Calculated properties

* Mg2BN2I (C2/c): MACE-MPA-0 (machine-learned potential) GH 31.87 GPa, Young's modulus (Voigt–Reuss–Hill average) 80.52 GPa, ν_VRH 0.263, speed of sound (longitudinal, polycrystalline) 5.368 km s⁻¹, isotropic aggregate VS 3.043 km s⁻¹, Debye temperature (elastic) 390.0 K
* CsLiSnBr6 (P312): GGA-PBEsol GH 4.79 GPa, Young's modulus (Voigt–Reuss–Hill average) 12.62 GPa, elastic stiffness coefficient c11 19.96 GPa, elastic stiffness coefficient c12 8.48 GPa, elastic stiffness coefficient c13 7.95 GPa, elastic stiffness coefficient c33 16.23 GPa
* Zn6S5Te (Cm): PET-OMat-S (machine-learned potential) GH 29.57 GPa, Young's modulus (Voigt–Reuss–Hill average) 76.54 GPa, ν_VRH 0.294, speed of sound (longitudinal, polycrystalline) 4.829 km s⁻¹, isotropic aggregate VS 2.608 km s⁻¹, Debye temperature (elastic) 311.0 K
* SrMgAg (P4/nmm): PET-OMAD-S (machine-learned potential) GH 14.21 GPa, Young's modulus (Voigt–Reuss–Hill average) 36.79 GPa, elastic stiffness coefficient c11 44.23 GPa, elastic stiffness coefficient c12 23.79 GPa, elastic stiffness coefficient c13 21.98 GPa, elastic stiffness coefficient c33 44.79 GPa
* Sc2SbTe (R3m): PET-OMat-S (machine-learned potential) GH 32.22 GPa, Young's modulus (Voigt–Reuss–Hill average) 82.31 GPa, relative energy E_rel (reference: R-3m structure) 38.58 meV/atom, ν_VRH 0.277, speed of sound (longitudinal, polycrystalline) 4.387 km s⁻¹, isotropic aggregate VS 2.435 km s⁻¹
* NbNi4 (I4/m): MACE-MPA-0 (machine-learned potential) GH 84.20 GPa, Young's modulus (Voigt–Reuss–Hill average) 222.5 GPa, elastic stiffness coefficient c11 291.0 GPa, elastic stiffness coefficient c12 153.7 GPa, elastic stiffness coefficient c13 172.1 GPa, elastic stiffness coefficient c33 293.6 GPa
* In2PAs (R-3m): GFN1-xTB (tight binding) GH 16.65 GPa, Young's modulus (Voigt–Reuss–Hill average) 44.94 GPa, elastic stiffness coefficient c11 60.22 GPa, elastic stiffness coefficient c12 35.63 GPa, elastic stiffness coefficient c13 37.30 GPa, elastic stiffness coefficient c33 131.7 GPa
* Sr2MgCu (P4mm): PET-OMAD-S (machine-learned potential) GH 12.87 GPa, Young's modulus (Voigt–Reuss–Hill average) 32.49 GPa, elastic stiffness coefficient c11 46.36 GPa, elastic stiffness coefficient c12 8.55 GPa, elastic stiffness coefficient c13 13.94 GPa, elastic stiffness coefficient c33 39.82 GPa
* Ti2NbIr (Ama2): PET-OMAD-S (machine-learned potential) GH 62.19 GPa, Young's modulus (Voigt–Reuss–Hill average) 166.2 GPa, ν_VRH 0.336, speed of sound (longitudinal, polycrystalline) 5.002 km s⁻¹, isotropic aggregate VS 2.485 km s⁻¹, Debye temperature (elastic) 331.6 K
* VPd6In (P4/mmm): PET-OMat-S (machine-learned potential) GH 63.31 GPa, Young's modulus (Voigt–Reuss–Hill average) 167.4 GPa, elastic stiffness coefficient c11 219.2 GPa, elastic stiffness coefficient c12 129.2 GPa, elastic stiffness coefficient c13 126.2 GPa, elastic stiffness coefficient c33 207.7 GPa
* Sn3Ge8C (P3m1): MACE-MPA-0 (machine-learned potential) GH 24.55 GPa, Young's modulus (Voigt–Reuss–Hill average) 64.34 GPa, elastic stiffness coefficient c11 87.17 GPa, elastic stiffness coefficient c12 39.17 GPa, elastic stiffness coefficient c13 37.03 GPa, elastic stiffness coefficient c33 111.1 GPa
* Cd6S4TeSe (Cm): PET-OMAD-S (machine-learned potential) GH 15.83 GPa, Young's modulus (Voigt–Reuss–Hill average) 43.30 GPa, frequency of the highest optical mode at Γ in the computed cell 286.4 cm⁻¹, mixing energy relative to Cd3S2Se and Cd3S2Te in the Cmc21 structure 2.404 meV/atom, ν_VRH 0.367, speed of sound (longitudinal, polycrystalline) 3.798 km s⁻¹
* MgGeO3 (magnesium metagermanate) (C2/m): r²SCAN GH 77.91 GPa, Young's modulus (Voigt–Reuss–Hill average) 196.0 GPa, ν_VRH 0.258, speed of sound (longitudinal, polycrystalline) 7.324 km s⁻¹, isotropic aggregate VS 4.184 km s⁻¹; vs measured: MgGeO3 (ilmenite structure, R-3): longitudinal speed of sound 7.97 km/s (polycrystal), transverse speed of sound 4.21 km/s (polycrystal)
* Cs3K2AuSb2 (R-3m): PET-MAD-S 1.6+D3(BJ) (machine-learned potential) GH 8.49 GPa, Young's modulus (Voigt–Reuss–Hill average) 21.88 GPa, elastic stiffness coefficient c11 33.67 GPa, elastic stiffness coefficient c12 10.63 GPa, elastic stiffness coefficient c13 5.35 GPa, elastic stiffness coefficient c33 45.49 GPa
* CsNa2Bi (Pmmn): MACE-MPA-0 (machine-learned potential) GH 6.07 GPa, Young's modulus (Voigt–Reuss–Hill average) 15.27 GPa, ν_VRH 0.259, speed of sound (longitudinal, polycrystalline) 2.191 km s⁻¹, isotropic aggregate VS 1.250 km s⁻¹, Debye temperature (elastic) 119.5 K
* ordered Sn0.5Ge1.5C (Cm): SevenNet-0 (machine-learned potential) (remark: doubtful: it relaxed to a cell whose proportions differ from the given one's by over 8%) GH 12.05 GPa, Young's modulus (Voigt–Reuss–Hill average) 32.84 GPa, ν_VRH 0.363, speed of sound (longitudinal, polycrystalline) 3.139 km s⁻¹, isotropic aggregate VS 1.455 km s⁻¹, Debye temperature (elastic) 187.8 K